Computed values

At the PBEsol level, monoclinic Ag2HSeI (P21/m) (keeping the K2HSeI lattice) shows a directionally averaged long-wavelength refractive index of 2.092.